niobium subcarbide (space group Pnnm, No. 58) by SG4 => density of states within about 0.4 eV of the Fermi level 0.475 states/eV per atom
FrRuF6 (space group R-3m, No. 166) by PBEsol => volume 19.4 Å³/atom